First-principles data

orthorhombic intermetallic Zr4IrPd [Cmmm, no. 65] by r2SCAN → reflectivity (450 nm) 55 %, reflectivity (550 nm) 58 %, reflectivity (633 nm) 60 %, reflectivity (650 nm) 61 %